At the r2SCAN+U+rVV10 level, triclinic Sc2NiSbO6 in P-1, #2 shows a density ρ of 4.85 g cm⁻³.

Measurements on NbTe2 (hexagonal) find a density of 7.6 g/cm³ (298 K). At the r2SCAN+rVV10 level, 1T-niobium ditelluride (no spin) shows a density ρ of 7.10 g cm⁻³, a cohesive energy (E_coh) of 4.44 eV per atom and an electronic density of states at the Fermi level N(E_F) of 0.659 per eV per atom.

At the DFT (PBEsol) level, TiMoC2 in P63/mmc shows a density ρ of 6.77 g cm⁻³ and an electronic density of states at the Fermi level N(E_F) of 0.10 per eV per atom.

At the r2SCAN meta-GGA level, monoclinic TiPbSr2O6 in P21/c, #14 shows a density ρ of 6.59 g cm⁻³, an E_hull (compound itself excluded from the hull) of 33 meV/atom and a cohesive energy (E_coh) of 5.47 eV per atom.

According to r2SCAN+U+rVV10, triclinic CuCoO5As in P-1, #2 has a density ρ of 5.39 g cm⁻³ and an E_hull (compound itself excluded from the hull) of 42 meV/atom.

At the r2SCAN meta-GGA level, monoclinic Zn2MnHf in P21/m, #11 (no spin) shows a density ρ of 10.29 g cm⁻³, a cohesive energy (E_coh) of 3.24 eV per atom and an electronic density of states at the Fermi level N(E_F) of 0.541 per eV per atom.

At the r2SCAN meta-GGA level, double perovskite AgKCs2F6 shows a density ρ of 4.48 g cm⁻³, an E_hull (compound itself excluded from the hull) of -39 meV/atom and a cohesive energy (E_coh) of 3.41 eV per atom.

At the r2SCAN+rVV10 level, trigonal Zr4Sc2O8Se2S in P-3m1, #164 shows a density ρ of 5.35 g cm⁻³ and a cohesive energy (E_coh) of 6.99 eV per atom.

At the r2SCAN+rVV10 level, triclinic Mo2WMgSe6 in P-1, #2 shows a density ρ of 6.69 g cm⁻³, an E_hull (compound itself excluded from the hull) of 128 meV/atom, a cohesive energy (E_coh) of 4.55 eV per atom and an electronic density of states at the Fermi level N(E_F) of 0.03 per eV per atom.

At the r2SCAN+rVV10 level, monoclinic Al2InAs3 in Cc, #9 shows a density ρ of 4.48 g cm⁻³ and a cohesive energy (E_coh) of 3.74 eV per atom.

According to r2SCAN meta-GGA, orthorhombic Ni2MoSi2 in Pbcm, #57 has a density ρ of 7.45 g cm⁻³, an E_hull (compound itself excluded from the hull) of 57 meV/atom, a cohesive energy (E_coh) of 5.31 eV per atom and an electronic density of states at the Fermi level N(E_F) of 0.27 per eV per atom.

At the r2SCAN meta-GGA level, ThMn2GaSi in I4mm shows a density ρ of 7.91 g cm⁻³, an E_hull (compound itself excluded from the hull) of 22 meV/atom, a cohesive energy (E_coh) of 4.51 eV per atom and an electronic density of states at the Fermi level N(E_F) of 0.51 per eV per atom.

At the r2SCAN+rVV10 level, NiFeAl2S5 in C2/m shows a density ρ of 3.61 g cm⁻³, a cohesive energy (E_coh) of 4.50 eV per atom and an electronic density of states at the Fermi level N(E_F) of 0.20 per eV per atom.

At the r2SCAN+rVV10 level, tetragonal W2SnZrN6 in P4/mmm, #123 shows a density ρ of 7.82 g cm⁻³, an E_hull (compound itself excluded from the hull) of 279 meV/atom, a cohesive energy (E_coh) of 5.98 eV per atom and an electronic density of states at the Fermi level N(E_F) of 0.05 per eV per atom.

According to r2SCAN meta-GGA, trigonal SnAl2Si2 in P3, #143 has a density ρ of 3.56 g cm⁻³, an E_hull (compound itself excluded from the hull) of 109 meV/atom, a cohesive energy (E_coh) of 3.85 eV per atom and an electronic density of states at the Fermi level N(E_F) of 0.24 per eV per atom.

At the r2SCAN+U level, monoclinic Cr2Tm2O7 in Cm, #8 shows a density ρ of 6.13 g cm⁻³ and an E_hull (compound itself excluded from the hull) of 92 meV/atom.

At the r2SCAN+U level, hexagonal TiIn12Fe7Cu4O33 in P-6, #174 shows a density ρ of 6.19 g cm⁻³ and an E_hull (compound itself excluded from the hull) of 11 meV/atom.

At the r2SCAN meta-GGA level, orthorhombic GaMgNOF6 in Ima2, #46 shows a density ρ of 2.96 g cm⁻³, an E_hull (compound itself excluded from the hull) of -19 meV/atom and a cohesive energy (E_coh) of 4.21 eV per atom.

At the r2SCAN+rVV10 level, Mn2Zn3Sb4 in Pm shows a density ρ of 6.48 g cm⁻³, an E_hull (compound itself excluded from the hull) of 58 meV/atom, a cohesive energy (E_coh) of 2.65 eV per atom and an electronic density of states at the Fermi level N(E_F) of 0.27 per eV per atom.

At the r2SCAN meta-GGA level, hexagonal RuNaRbO4 in P-6c2, #188 shows a density ρ of 4.28 g cm⁻³ and a cohesive energy (E_coh) of 4.18 eV per atom.

At the r2SCAN meta-GGA level, monoclinic VInNdN3 in P21/c, #14 shows a density ρ of 6.59 g cm⁻³, an E_hull (compound itself excluded from the hull) of 35 meV/atom and an electronic density of states at the Fermi level N(E_F) of 0.22 per eV per atom.

At the r2SCAN meta-GGA level, orthorhombic IrMg3O5 in Pmmm, #47 shows a density ρ of 6.02 g cm⁻³, an E_hull (compound itself excluded from the hull) of 252 meV/atom, a cohesive energy (E_coh) of 4.99 eV per atom and an electronic density of states at the Fermi level N(E_F) of 0.48 per eV per atom.

According to r2SCAN meta-GGA, orthorhombic Zn2VHf in Imm2, #44 has a density ρ of 9.54 g cm⁻³, an E_hull (compound itself excluded from the hull) of 17 meV/atom, a cohesive energy (E_coh) of 3.69 eV per atom and an electronic density of states at the Fermi level N(E_F) of 0.52 per eV per atom.

At the r2SCAN+U level, monoclinic Ti3Fe9O16 in C2, #5 shows a density ρ of 4.85 g cm⁻³ and an E_hull (compound itself excluded from the hull) of 15 meV/atom.

At the r2SCAN meta-GGA level, tetragonal PdCoCsAs2 in I-4m2, #119 shows a density ρ of 6.11 g cm⁻³, a cohesive energy (E_coh) of 3.46 eV per atom and an electronic density of states at the Fermi level N(E_F) of 0.365 per eV per atom.

At the r2SCAN+rVV10 level, Cd4TeSe3 in R3m shows a density ρ of 5.66 g cm⁻³, an E_hull (compound itself excluded from the hull) of 14 meV/atom and a cohesive energy (E_coh) of 2.65 eV per atom.

At the r2SCAN meta-GGA level, Ba2CuInS4 in P21/m shows a density ρ of 4.62 g cm⁻³, an E_hull (compound itself excluded from the hull) of 52 meV/atom and a cohesive energy (E_coh) of 4.28 eV per atom.

At the r2SCAN meta-GGA level, BaCaSn2Sb4 in P21/m shows a density ρ of 5.53 g cm⁻³, an E_hull (compound itself excluded from the hull) of 50 meV/atom, a cohesive energy (E_coh) of 3.18 eV per atom and an electronic density of states at the Fermi level N(E_F) of 0.04 per eV per atom.

At the r2SCAN meta-GGA level, YSiB2O5N in P-1 shows a density ρ of 4.57 g cm⁻³ and a cohesive energy (E_coh) of 6.65 eV per atom.

According to r2SCAN+U+rVV10, Pb3TiO4 in Pnma has a density ρ of 8.91 g cm⁻³, an E_hull (compound itself excluded from the hull) of 41 meV/atom and an electronic density of states at the Fermi level N(E_F) of 0.08 per eV per atom.

At the r2SCAN meta-GGA level, triclinic Zr2AlNi2N5 in P-1, #2 shows a density ρ of 6.40 g cm⁻³, an E_hull (compound itself excluded from the hull) of 161 meV/atom and a cohesive energy (E_coh) of 5.83 eV per atom.

According to r2SCAN+rVV10, orthorhombic Pt2O5Se in Ibam, #72 has a density ρ of 8.53 g cm⁻³, an E_hull (compound itself excluded from the hull) of 87 meV/atom and a cohesive energy (E_coh) of 4.25 eV per atom.